compound  symmetry  method  remark  net magnetic moment [μB/atom]
ThRu4P12  Im-3  HSE06 hybrid DFT  -  0.0
Sr$_{2}$CrMn$_{2}$As$_{2}$O$_{2}$  I4/mmm  r2SCAN meta-GGA  -  0.0
YFeO4  I41/amd  DFT (PBE)  -  0.0
rubidium lanthanum tantalum oxide Rb$_{3}$La$_{2}$Ta$_{3}$O$_{12}$  P1  r2SCAN meta-GGA  -  0.0
Cd2As3I  C2/c  r2SCAN meta-GGA  -  0.0
CuNi2O3  I4/mmm  r2SCAN meta-GGA  -  0.0
ThTaN3  Pnma  r2SCAN+rVV10  -  0.0
Bi$_{2}$CuO$_{2}$Br$_{3}$  P$\bar{4}$  vdW-DF3-opt2  -  0.0
zirconium tin sulfide Zr$_{2}$SnS$_{6}$  P$\bar{3}$m1  r2SCAN+rVV10  -  0.0
RbLaCu2O4  P4/mmm  r2SCAN meta-GGA  -  0.0
Cs2CdPdBr6  Fm-3m  r2SCAN meta-GGA  -  0.0
La-Co-Ni compound LaCoNi$_{4}$  P6/mmm  r2SCAN meta-GGA  -  0.5
KLaTiReO$_{6}$  C2/m  r2SCAN meta-GGA  -  0.0
Fe2MnSb  Fm-3m  r2SCAN meta-GGA  -  0.0
copper zinc arsenide CuZn$_{4}$As$_{3}$  Cm  r2SCAN+rVV10  -  0.0
potassium zirconium antimonide KZr$_{3}$Sb$_{5}$  P6/mmm  r2SCAN meta-GGA  -  0.0
Tl$_{2}$ZnSiSe$_{4}$  I$\bar{4}$2m  r2SCAN+rVV10  -  0.0
Mn$_{2}$PtTe$_{3}$I$_{2}$  P$\bar{3}$m1  r2SCAN+rVV10  -  0.0
CsWNF$_{4}$  P4cc  r2SCAN meta-GGA  -  0.0
bismuth tellurium bromide (BiTeBr)  P3m1  r2SCAN+D3  -  0.0
BTON (BaTaO$_{2}$N)  P3$_{1}$21  DFT (PBE)  -  0.0
TlTiF4  P4/mmm  r2SCAN meta-GGA  -  0.0
bismuth tellurium iodide (BiTeI)  P3m1  r2SCAN meta-GGA  -  0.0
KPdAs3  Cmcm  HSEsol  -  0.0
Ce6CoBi2  P21/c  r2SCAN meta-GGA  -  1.2
Gd3Ni3Bi4  I-43d  DFT (PBE)  -  0.7
potassium copper tantalum sulfide KCu$_{2}$TaS$_{4}$  Ama2  r2SCAN meta-GGA  -  0.0
lanthanum copper palladium oxide LaCuPdO$_{4}$  C2/c  DFT (PBE)  -  0.0
Rb2CrGeCl6  I4/mmm  r2SCAN+U+rVV10  the magnetic order is undecided  0.0
nickel aluminum silicide Ni$_{2}$Al$_{2}$Si  P$\bar{3}$m1  DFT-LDA  -  0.0
thallium lead bismuth fluoride TlPbBiF$_{6}$  P3  r2SCAN meta-GGA  -  0.0
CsH$_{4}$F$_{5}$  I4$_{1}$/a  r2SCAN meta-GGA  -  0.0